Q: What does PBEsol+DMFT give for a tin atom occupying an aluminum lattice site (next to 6 Al and 6 Cu) in Al$_{2}$Cu$_{3}$Ni$_{3}$ in #156 (25% Sn-doped)?
A: The largest paramagnetic-state d-shell local moment at long times is 0.397 Bohr magnetons and the largest unscreened (instantaneous) d-shell local moment is 1.037 Bohr magnetons.

Task: estimate the r2SCAN meta-GGA result for Ba$_{2}$Li$_{2}$PSb in #187.
Answer: harmonic mean of the directional hole effective masses 0.332 m_0